1. Ge–Si bond oxidation in Ge(SiH3)(OH)2-SiH3 (SiGe cluster model) by aqueous H2O2, no further explicit waters, etchant at 1 mol/L, multistep oxidation: LC-ωPBE-D3(BJ)/SMD//B3LYP-D4 (remark: this method missed its lab check) Gibbs free energy of the reactant complex relative to the separated reactants at 25 °C 24.4 kJ mol⁻¹, G_rel of the Ge–O bond-forming, H-transfer transition state TS1 (25 °C, zero at separated reactants) 118.5 kJ mol⁻¹, ΔG(INT1, adduct) at 25 °C relative to separated reactants 100.1 kJ mol⁻¹, Gibbs energy of the second transition state relative to the separated reactants (Si-O forms and Ge-O breaks, 25 °C) 119.7 kJ/mol, G(INT2) − G(separated reactants), bond intact, 25 °C 106.8 kJ mol⁻¹, TS3 free energy vs. free reactants (Ge-Si bond rupture, 25 °C) 121.8 kJ mol⁻¹
2. interstitial Sb in amorphous MoN, relaxed from the largest voids, mean over sites: r²SCAN (remark: this method missed its lab check; a learned potential made the glass; some hops end in hardly any well; an estimate, as the glass settled further at some sites; single hops understate the barrier to diffusion) dissolution energy at the saddle point of the lowest-barrier hop, relative to bulk Sb 4.29 eV
3. quartz (silica) in P3_221, trigonal, O_{i}-Zr_{Si}, charge -1, spin 1/2, about C1 symmetry, nucleus: Si with 4 O at 1.59 to 1.63 Å, 2.92 Å from the atom with the most spin: DD-PBE0 on HSE06 geometries atomic spin population (Voronoi partitioning) -0.001 electrons
4. NbCl5 + GeH4 → NbHCl4 + GeH3Cl (gas-phase ligand exchange): ωB97X-D3(BJ) first reactant's reacting Nb–Cl bond length 2.30 Å, Mayer bond index for the Nb-Cl bond that reacts in the first reactant 1.13, Nb Hirshfeld charge (first reactant) 0.74 e, length of the germanium–hydrogen bond that reacts in the second reactant 1.53 Å, Mayer bond order in reactant 2 of the Ge–H bond involved in the reaction 0.96, Hirshfeld charge of the germanium atom in the second reactant 0.24 e
5. amorphous oxide with a metal composition of In:Ga:Zn = 2:3:1, O atom (neighbours Ga at 1.81 Å (which has 3 O), Ga at 2.08 Å (5 O), In at 2.12 Å (5 O); 2.86 Å from the defect) at an O vacancy with one H 2.3 Å away (charge 0; as H on metal; the missing O was bonded to 2 In and 1 Ga; the metals nearest to the vacant site are Ga at 1.6 Å, In at 1.9 Å, In at 3.3 Å, In at 3.4 Å and Ga at 3.6 Å): LAK on r2SCAN geometries (remark: a learned potential made the glass; this form is never the stable one in HSE06) s contribution to the local spin moment in the PAW sphere 0.006 electrons, np↑ − np↓ within the atomic PAW sphere 0.092 electrons
6. reaction TiCpCl3* → TiCpCl2* + Cl* on Si-terminated C54-TiSi2(111) precovered with 17.6 Ti per nm², 1.36 nm² cell: optB88-vdW//rev-vdW-DF2 (remark: the same calculation in rev-vdW-DF2 missed its lab check on clean surfaces' barriers) transition-state energy referenced to the vapor-phase reactant -4.51 eV
7. bare Rh(111) substrate, ordered monolayer of the carboxylic acid C3H6O2 (R-COOH → RCOO* + ½ H2, R = ethyl), 4.6 molecules per nm², 2 per cell: rev-vdW-DF2 (remark: this kind of calculation missed its lab check; such changes were mostly too negative) work function shift relative to the uncoated surface -1.61 eV
8. SiHCl3* → SiHCl2* + Cl* on Mo-precovered, Si-terminated tetragonal MoSi2(112) (19.4 Mo/nm²), 1.24 nm² cell: harmonic transition-state theory on rev-vdW-DF2 (remark: this method missed its lab check on clean surfaces' barriers; the surface itself rearranges; the layer rearranges into a lower form than its reference; a pose with a barely broken bond is lower; an adsorbed state may be short-lived; no saddle was found on the path; further bonds break past the saddle) log10 of the backward rate constant in site⁻¹ s⁻¹ at 300 °C and unit coverages -19.3